Calculations on Sr2AgO4 (space group No. 139) with WC (remark: doubtful) yield an electronic density of states near the Fermi level (within about 0.2 eV) of 0.164 states/eV per atom.
With HSE06@PBE, we obtain for a (11-20)-oriented MgZnS2 surface (space group No. 160) (5.8 Å thick film) an ionization energy of 6.9 eV.